Calculated properties

tetragonal Ru2HfSn (P4/mmm, No. 123) / HSE06 / computed band gap: 0.0 eV
monoclinic KTh2(PO4)3 (C2/c, No. 15) / r²SCAN / quadrupole coupling size (Th): 1910 MHz / highest NQR line (Th): 512 MHz
rhombohedral ordered Sr0.5Ca0.5MgAu2 (R-3m, No. 166) / r²SCAN / computed band gap: 0.0 eV
rhombohedral SmBiNi2O6 (R3, No. 146) / r2SCAN+U / field gradient Vzz (Bi): 8.09 ×10²¹ V/m² / field gradient's asymmetry (Bi): 0.00 / quadrupole coupling size (Bi): 82.5 MHz / highest NQR line (Bi): 13.8 MHz
LiLa2SbO6 (P21/c) / r²SCAN / mean electron effective mass: 1.20 electron masses
tetragonal FeNiAs (P4/nmm, No. 129) / r²SCAN / electrons per atom (filled shells, Fe 3d): 6.7 / band centre from the Fermi level (filled shells, Fe 3d): -2.96 eV / electrons per atom (filled shells, Ni 3d): 8.9 / band centre from the Fermi level (filled shells, Ni 3d): -1.92 eV / electrons per atom (filled shells, As 4s): 1.7 / band centre from the Fermi level (filled shells, As 4s): -12.00 eV
orthorhombic CsAgMnTe2 (Cmme, No. 67) / r2SCAN+rVV10 / hole mass (along a): 0.82 m_e / hole mass (along c): 2.6 m_e / hole mass (along b): 3.7 m_e
monoclinic Sn2SiS4 (P21/c, No. 14) / r2SCAN+rVV10 / mean electron effective mass: 0.52 electron masses
inverse perovskite LiBaH3 / r²SCAN / bulk modulus: 39 GPa
Ba2N2Se (C2/c) / r2SCAN+rVV10 / quadrupole coupling size (N): 0.735 MHz / highest NQR line (N): 0.605 MHz / field gradient Vzz (Se): 1.63 ×10²¹ V/m² / field gradient's asymmetry (Se): 0.48
orthorhombic BaSbO2Cl (Cmcm, No. 63) / HSE06 / computed band gap: 4.0 eV
orthorhombic Pd3Cu2Au3 (Immm, No. 71) / r²SCAN / electrons per atom (filled shells, Pd 4d): 9.5 / band centre from the Fermi level (filled shells, Pd 4d): -2.22 eV / electrons per atom (filled shells, Cu 3d): 9.8 / band centre from the Fermi level (filled shells, Cu 3d): -2.15 eV / electrons per atom (filled shells, Au 5d): 9.7 / band centre from the Fermi level (filled shells, Au 5d): -4.19 eV
Y3Cu4Ag2 (C2/m) / r²SCAN / reflectance (450 nm): 40 % / reflectance (550 nm): 68 % / reflectance (633 nm): 75 % / reflectance (650 nm): 76 %
Rb4H2ClF (P2/m) / r²SCAN / r2SCAN gap without the coupling: 3.65 eV
La6BiAs2Se3 (C2/m) / r2SCAN+rVV10 (remark: metallic, and in good metals electrons carry most of the heat) / bulk over shear modulus: 1.78 / longitudinal sound speed: 4.27 km/s / transverse sound speed: 2.42 km/s / mean sound speed: 2.69 km/s / Debye temperature: 258 K / minimum lattice thermal conductivity: 0.53 W/(m K)
tetragonal Ba4Bi3O10 (I4/mmm, No. 139) / r²SCAN / plasma frequency: 3.00 eV / rms Fermi velocity: 6.26 ×10⁵ m/s / resistivity times mean free path: 37.6 ×10⁻¹⁶ Ω m² / lowest plasma frequency: 0.11 eV / highest plasma frequency: 3.67 eV / resistivity times mean free path along best axis: 25.1 ×10⁻¹⁶ Ω m²
monoclinic TlGaS2 (C2/c, No. 15) / r2SCAN+rVV10 / bulk over shear modulus: 3.52 / longitudinal sound speed: 3.09 km/s / transverse sound speed: 1.40 km/s / mean sound speed: 1.58 km/s / Debye temperature: 162 K / minimum lattice thermal conductivity: 0.39 W/(m K)
tetragonal BiThTe (P4/nmm, No. 129) / r2SCAN+rVV10 / interband ε2 (0.5 eV): 10 / interband ε2 (0.75 eV): 9.8 / interband ε2 (1 eV): 8.9 / interband ε2 (1.25 eV): 7.3 / interband ε2 (1.5 eV): 6.4 / interband ε2 (2 eV): 7.4
Y-211 (BaY2CuO5) / r2SCAN with spin–orbit coupling / orbital moments (spins along b, Cu): 0.024 μB / orbital moments (spins along a, Cu): 0.034 μB
ScAu7Zn5 (Imm2) / r²SCAN / electrons per atom (filled shells, Sc 3d): 1.9 / band centre from the Fermi level (filled shells, Sc 3d): -2.48 eV / electrons per atom (filled shells, Au 5d): 9.8 / band centre from the Fermi level (filled shells, Au 5d): -4.85 eV / electrons per atom (filled shells, Zn 3d): 10 / band centre from the Fermi level (filled shells, Zn 3d): -7.83 eV
GdSeF (P4/nmm) / r²SCAN / field gradient Vzz (F): 0.74 ×10²¹ V/m² / field gradient's asymmetry (F): 0.00
rhombohedral ZrWAl (R-3m, No. 166) / r²SCAN / magnetisation: 0.057 T / spin polarisation at Fermi level: -25 %
RbTa(AsO4)2 (C2/m) / r²SCAN / mean Bader charge (Rb): 0.91 e / mean Bader charge (Ta): 3.13 e / mean Bader charge (As): 2.87 e / mean Bader charge (O): -1.22 e
tetragonal ZrRh3Al2 (P4/mmm, No. 123) / r²SCAN / permittivity at 633 nm (ε1): -0.43 / permittivity at 633 nm (ε2): 22
monoclinic ZrTeS4 (P2/m, No. 10) / r2SCAN+rVV10 / computed band gap: 1.2 eV
monoclinic Ac2Fe2Si2C (C2/m, No. 12) / r²SCAN / field gradient Vzz (Ac): 10.6 ×10²¹ V/m² / field gradient's asymmetry (Ac): 0.42 / field gradient Vzz (Fe): -3.05 ×10²¹ V/m² / field gradient's asymmetry (Fe): 0.49 / field gradient Vzz (Si): 3.09 ×10²¹ V/m² / field gradient's asymmetry (Si): 0.91
orthorhombic ordered RhGa0.5Al0.5 (Pmma, No. 51) / r²SCAN / formation energy: -0.9 eV per atom
tetragonal Cs3TiBr7 (P4/mbm, No. 127) / r2SCAN+rVV10 / formation energy: -1.8 eV per atom
monoclinic Na3LaNp2Se6 (C2/m, No. 12) / r2SCAN+rVV10 / field gradient Vzz (La): 3.88 ×10²¹ V/m² / field gradient's asymmetry (La): 0.07 / quadrupole coupling size (La): 19.3 MHz / highest NQR line (La): 4.14 MHz
tetragonal TiTa2Mo5 (I4/mmm, No. 139) / r²SCAN / formation energy: -0.1 eV per atom
CaAg (Pnma) / r²SCAN / bulk modulus: 39 GPa
rhombohedral ordered RbMg0.5Zn1.5F6 (R-3m, No. 166) / HSE06 / computed band gap: 0.0 eV